Simulation summary

formula & system & theory & remark & result \\
\hline
vitreous ZrSiO4 & one N2 molecule, at one cell's bottleneck, in a ring of 1 Zr, 6 Si and 7 O atoms, centred 1.69 Å from the nearest atom of the undisturbed glass, closest contact N to O 2.46 Å, at the transition state & r2SCAN+rVV10 & a learned potential made the glass & Bader charge of the molecule -0.06 e; bond length in the molecule 1.115 Å; largest displacement of an atom of the glass 0.89 Å; strain energy of the glass 0.77 eV \\
amorphous SnO2 & one triplet O2 molecule, at one cell's bottleneck, in a ring of 5 Sn and 5 O atoms, centred 1.43 Å from the nearest atom of the undisturbed glass, closest contact O to O 2.15 Å, at the transition state & r2SCAN+rVV10 & a learned potential made the glass; the search can miss sites where the gas takes an electron or reacts & Bader charge of the molecule -0.28 e; share of the free molecule's spin that stays on it 0.86; bond length in the molecule 1.253 Å; largest displacement of an atom of the glass 0.82 Å; strain energy of the glass 1.53 eV \\
vitreous TiSi2O6 & one CH4 molecule, energetically preferred site in one glass model, centered 3.04 Å from the nearest atom of the unperturbed network, closest approach H–O at 2.56 Å, guest at rest & r2SCAN+rVV10 & a learned potential made the glass & Bader charge of the molecule -0.01 e; longest bond length in the molecule 1.093 Å; largest displacement of an atom of the glass 0.08 Å; strain energy of the glass 0.02 eV \\
vitreous Na2Si2O5 & one H2 molecule, at one cell's bottleneck, in a ring of 2 Na, 3 Si and 5 O atoms, centred 1.74 Å from the nearest atom of the undisturbed glass, closest contact H to O 2.01 Å, at the transition state & r2SCAN+rVV10 & a learned potential made the glass; bonds of the glass change & Bader charge of the molecule -0.03 e; bond length in the molecule 0.745 Å; largest displacement of an atom of the glass 0.77 Å; strain energy of the glass 0.27 eV \\
vitreous GeS2 & one CO molecule, energetically preferred site in one glass model, centered 2.98 Å from the nearest atom of the unperturbed network, closest approach C–Ge at 2.40 Å, guest at rest & r2SCAN+rVV10 & a learned potential made the glass & Bader charge of the molecule -0.07 e; bond length in the molecule 1.140 Å; largest displacement of an atom of the glass 0.21 Å; strain energy of the glass 0.08 eV \\
vitreous Nb2O5 & one N2 molecule, energetically preferred site in one glass model, centered 2.77 Å from the nearest atom of the unperturbed network, closest approach N–O at 2.78 Å, guest at rest & r2SCAN+rVV10 & a learned potential made the glass & Bader charge of the molecule -0.02 e; bond length in the molecule 1.113 Å; largest displacement of an atom of the glass 0.06 Å; strain energy of the glass 0.02 eV \\
vitreous Ta3N5 & one triplet O2 molecule, energetically preferred site in one glass model, centered 2.54 Å from the nearest atom of the unperturbed network, closest approach O–Ta at 2.36 Å, guest at rest & r2SCAN+rVV10 & a learned potential made the glass; bonds of the glass change; the search can miss sites where the gas takes an electron or reacts; for the intact gas, which may also react with the glass; the gas is partly an ion, which semilocal DFT favours; some of the gas's spin passes to the glass & Bader charge of the molecule -0.31 e; share of the free molecule's spin that stays on it 0.80; bond length in the molecule 1.250 Å; largest displacement of an atom of the glass 0.41 Å; strain energy of the glass 0.37 eV \\